Calculations on orthorhombic LuGaYN3 in Imm2 (at 9 GPa) with PBE yield a hole mass (harmonic mean over directions) of 0.534 m_e.
Calculations on trigonal TaNbC in P3m1 with PBE yield a lattice constant a of 3.129 Å, a lattice constant c of 4.975 Å, a density of 11.25 g/cm³ and a mean distance to the nearest neighbour of 2.196 Å.
Calculations on 2H delafossite CuGaO2 with r²SCAN yield a static dielectric constant of 9.8.
Calculations on a sheet of GeSe (+3% biaxial strain in its plane) with PW91 yield an electron effective mass of 0.26 electron masses.